Computed values

GGA-PBEsol gives neutral interstitial Sn in Au6Zn8Sn (R-3) (supercell of 30 atoms) a largest host-atom relaxation distance of 2.364 Å.
GGA-PBEsol gives a neutral O interstitial in CuSO4 (P-42c) (24-atom cell) a largest host-atom relaxation distance of 0.651 Å.
r²SCAN predicts that neutral interstitial Cu in LaCu2Zn2 (I4/mmm) (supercell of 25 atoms) has a largest host-atom relaxation distance of 0.858 Å.
rVV10 gives neutral interstitial W in WMo2VSe8 (Pmm2) (supercell of 24 atoms) a largest host-atom relaxation distance of 0.164 Å.
r²SCAN predicts that a neutral Y monovacancy in Y2CrAgC (P4/mmm) (supercell of 30 atoms) has a largest host-atom relaxation distance of 0.094 Å.
r²SCAN predicts that neutral H at an interstitial site in BaRh2Si9 (P-1) (supercell of 48 atoms) has a largest host-atom relaxation distance of 0.225 Å.
r²SCAN predicts that a neutral H interstitial in MnFeAl12 (Amm2) (28-atom cell) has a largest host-atom relaxation distance of 0.133 Å.
r²SCAN predicts that neutral H at an interstitial site in SrGe2O5 (P-1) (supercell of 48 atoms) has a largest host-atom relaxation distance of 0.159 Å.
r²SCAN predicts that a neutral H interstitial in SrCoSeO6 (P312) (27-atom cell) has a largest host-atom relaxation distance of 0.256 Å.
r²SCAN predicts that neutral Li at an interstitial site in ordered Sn0.5Ge0.5 (Cm) (supercell of 36 atoms) has a largest host-atom relaxation distance of 0.076 Å.
r²SCAN predicts that neutral B at an interstitial site in CaLaCo4P4 (P4/mmm) (supercell of 40 atoms) has a largest host-atom relaxation distance of 0.146 Å.
r²SCAN gives a neutral C interstitial in Ca8AuBi5 (I-4) (28-atom cell) a largest host-atom relaxation distance of 1.531 Å.
r²SCAN gives neutral H at an interstitial site in Ti8AlC4 (C2/m) (supercell of 26 atoms) a largest host-atom relaxation distance of 0.111 Å.
r²SCAN predicts that neutral interstitial Sb in Ba5Sb3 (P63/mcm) (supercell of 32 atoms) has a largest host-atom relaxation distance of 0.145 Å.
r²SCAN gives neutral interstitial N in ordered In0.75Ga0.25N (P-4m2) (supercell of 32 atoms) a largest host-atom relaxation distance of 0.729 Å.
HSE gives neutral O at an interstitial site in BaSrNCl (R3m) (supercell of 28 atoms) a largest host-atom relaxation distance of 0.666 Å.